First-principles data

- Ga<sub>2</sub>CuAsS<sub>2</sub> in No. 119: r²SCAN average volume per atom 20.0 A^3/atom
- NiGeTeO<sub>6</sub> in No. 163: r2SCAN+U average volume per atom 10.6 A^3/atom